Calculated properties

Task: estimate the GGA-PBEsol result for a neutral vacancy on the Ta sublattice (site 1 of 2) in TaSi$_2$C$_3$ [Cm, no. 8] (supercell of 36 atoms).
Answer: D(E) averaged from about 0.4 eV below to about 0.4 eV above E$_F$ 0.189 states/eV per atom